First-principles data

crystal; symmetry; case; functional; result
Eu3BaO4; No. 221; -; MACE-MPA-0 (machine-learned potential); atomic volume 18.1 Å³/atom
SnSSe; No. 156; free-standing 2D crystal, 2L; LDA; cleavage energy E_cl 0.18 J/m2